Computed values

| crystal | symmetry | case | theory | remark | result |
|---|---|---|---|---|---|
| 4H-carborundum | - | C-on-Si antisite defect, 4H polytype, charge 0, C3v symmetry, local vibrational mode: the 3rd highest of 3, mainly a stretch of C-C, in a phonon gap | DFT (r2SCAN) | - | fraction of the mode's kinetic energy on one C atom 1.69 Å from the defect C atom 0.47; fractional contribution of the defect's carbon atom to the kinetic energy of the mode 0.12; proportion of the vibrational mode's kinetic energy localised on the carbon neighbour with the greater share among the 2 at 1.68 Å from the defect's carbon 0.09; fraction of the mode's kinetic energy on one C atom 1.67 Å from the defect C atom 0.03; mode KE fraction on a C neighbor at 1.68 Å from the defect C (lower value of 2 such neighbors) 0.03 |
| bixbyite In2O3 | Ia-3 | interstitial N, charge +3, C2 symmetry, local vibrational mode: the 3rd highest of 3 | DFT (r2SCAN) | - | kinetic energy distribution (KED) fraction for the more strongly contributing of 2 O atoms located 1.27 Å from the defect N 0.43; mode kinetic energy fraction on O at 1.27 Å from the defect N atom (lower value of 2 such neighbors) 0.43; fractional contribution of the defect's nitrogen atom to the kinetic energy of the mode 0.14 |
| monoclinic zirconium oxide | P21/c, no. 14 | H interstitial, charge +1, C1 symmetry, local vibrational mode: the 2nd highest of 2, a bend or wag of H across its bond to O | DFT (r2SCAN) | - | fractional contribution of the defect's hydrogen atom to the kinetic energy of the mode 0.88; modal KE fraction (O neighbour, 0.98 Å from defect H) 0.06 |
| wurtzite gallium mononitride | - | B atom occupying a Ga lattice site adjacent to a F atom occupying a N lattice site, charge +2, Cs symmetry, local vibrational mode: the 9th highest of 9, in a phonon gap | DFT (r2SCAN) | - | kinetic energy distribution (KED) fraction for the more strongly contributing of 2 N atoms located 1.53 Å from the defect B 0.26; fractional contribution of the defect's boron atom to the kinetic energy of the mode 0.20; mode kinetic energy fraction on N at 1.53 Å from the defect B atom (lower value of 2 such neighbors) 0.18; modal KE fraction (N neighbour, 1.52 Å from defect B) 0.18 |
| β-trisilicon tetranitride | - | C atom occupying a N lattice site adjacent to a C atom occupying a Si lattice site, charge 0, Cs symmetry, local vibrational mode: the 3rd highest of 3, in a phonon gap | DFT (r2SCAN) | may lie within the host's longitudinal optical band | kinetic energy distribution (KED) fraction of the mode for the defect C nearest N 0.23; highest single-atom kinetic energy fraction of the mode among 3 N neighbors at 1.55 Å from the defect C atom 0.21; fraction of the mode's kinetic energy localized on the defect's C atom nearest to C 0.12; mode kinetic energy fraction on N at 1.55 Å from the defect C atom (2nd highest value among 3 such neighbors) 0.06; fraction of the mode's kinetic energy on an N atom 1.55 Å from the defect's C (3rd largest fraction among 3 such atoms) 0.05; squared amplitude of the normalised mass-weighted eigenvector on a Si atom 1.86 Å from the defect C, larger of 2 such values 0.05 |
| α-quartz SiO2 | P3221 | Sn on Si's site next to interstitial H, charge +1, C1 symmetry, local vibrational mode: the highest of 2, mainly a stretch of O-H | DFT (r2SCAN) | - | fractional contribution of the defect's hydrogen atom to the kinetic energy of the mode 0.94; modal KE fraction (O neighbour, 0.99 Å from defect H) 0.06; inclination to the c axis of the motion of the hydrogen atom in the defect 80 deg |
| diamond cubic elemental silicon | Fd-3m, no. 227 | N on a lattice site adjacent to Se on a lattice site, charge +1, C3v symmetry, local vibrational mode: the only one, 2-fold degenerate | DFT (r2SCAN) | - | fractional contribution of the defect's nitrogen atom to the kinetic energy of the mode 0.79; squared amplitude of the normalised mass-weighted eigenvector on a Si atom 1.83 Å from the defect N, larger of 2 such values 0.07; mode KE fraction on one Si at 1.83 Å from defect N (lower of 2 values) 0.07; kinetic energy fraction of the mode localized on a Si neighbor at 1.84 Å from the defect N 0.07 |
| α-Al2O3 | R-3c | La on Al's site next to interstitial H, charge +1, C1 symmetry, local vibrational mode: the highest of 2, mainly a stretch of O-H | DFT (r2SCAN) | - | fractional contribution of the defect's hydrogen atom to the kinetic energy of the mode 0.94; modal KE fraction (O neighbour, 0.98 Å from defect H) 0.06; inclination to the c axis of the motion of the hydrogen atom in the defect 39 deg |
| monoclinic hafnium zirconate | Pc, no. 7 | C atom occupying an O lattice site adjacent to the H interstitial, polar orthorhombic phase, Hf and Zr in alternate (001) planes, charge -3, at a 4-fold site of O, C1 symmetry, local vibrational mode: the highest of 4 | DFT (r2SCAN) | the structure may be metastable in r2SCAN | fractional contribution of the defect's hydrogen atom to the kinetic energy of the mode 0.98 |
| wurtzite ZnO | P63mc | N on O's site, charge -1, C3v symmetry, local vibrational mode: the 2nd highest of 3, mainly a stretch of Zn-N | DFT (r2SCAN) | - | fractional contribution of the defect's nitrogen atom to the kinetic energy of the mode 0.81; kinetic energy fraction of the mode localized on a Zn neighbor at 1.92 Å from the defect N 0.06; inclination to the c axis of the motion of the nitrogen atom in the defect 4 deg |
| m-hafnium dioxide | - | F interstitial adjacent to the H interstitial, charge +1, C1 symmetry, local vibrational mode: the 2nd highest of 3, a bend or wag of H across its bond to O | DFT (r2SCAN) | - | fractional contribution of the defect's hydrogen atom to the kinetic energy of the mode 0.83; modal KE fraction (O neighbour, 0.97 Å from defect H) 0.10 |
| InGaZnO4 | P2/m | Si on Ga's site next to interstitial O, Ga and Zn ordered in rows, charge -1, C1 symmetry, local vibrational mode: the 3rd highest of 4 | DFT (r2SCAN) | - | modal KE fraction (O neighbour, 1.70 Å from defect Si) 0.42; fractional contribution of the defect's silicon atom to the kinetic energy of the mode 0.18; modal KE fraction (O neighbour, 1.66 Å from defect Si) 0.11; fractional contribution of the defect's oxygen atom to the kinetic energy of the mode 0.08; modal KE fraction (O neighbour, 1.72 Å from defect Si) 0.07; kinetic energy fraction of the mode localized on an O atom near the defect 0.05 |